Formula	Case	Method	Remark	Result
near-interface In_Hf in an a-HfO2/a-InGa3Zn2O8 stack	at a depth of 1.8 Å in amorphous HfO2 from interface 1, 6-fold coordinated by O	r²SCAN	one site in one model; involves a charge at which the stack's own anions bond to each other; the same calculation in HSE06 missed its lab check	thermodynamic transition level ε(+1/-1) relative to the valence band maximum of amorphous InGa3Zn2O8 0.82 eV
near-interface C_O in an a-Al2O3/a-InGa3Zn2O8 stack	1.0 Å into the a-InGa3Zn2O8 from interface 1	r²SCAN	one site in one model; one charge is only metastable; the glass itself may hold the carrier; a nearby site is lower; a lower state of another sort isn't counted; includes a wider rearrangement of the stack; an unsure charge correction; the same calculation in HSE06 missed its lab check	thermodynamic transition level ε(+6/+4) relative to the valence band maximum of amorphous InGa3Zn2O8 2.40 eV